First-principles data

crystal  space group  case  experiment  functional  work function [eV]
(0001)-oriented hcp Cu surface  P63/mmc  8.2 Å thick layer  Cu (Fm-3m): work function 4.7 eV (approximate value, photoelectric)  GGA-PBEsol  4.91
(1 1 1)-oriented AuCu3-type YSn3 surface  Pm-3m  10.7 Å thick layer  -  GGA-PBE  3.83